Calculated properties

| crystal | method | remark | result |
|---|---|---|---|
| YB$_4$ (100)/RbTmS$_2$ (0001) | r2SCAN+rVV10 with HSE06 band edges | this method failed a lab check: a barrier's change between two metals on one substrate; 4f levels left out | n-SBH 2.02 eV; p-SBH 1.16 eV |
| Ta$_{0.7}$Ti$_{0.3}$O$_{2.35}$/GaN interface | r2SCAN with hybrid band edges | a learned potential made the glass; this method failed a lab check: barrier for electrons | conduction band offset (Ta$_{0.7}$Ti$_{0.3}$O$_{2.35}$ minus GaN) 0.98 eV |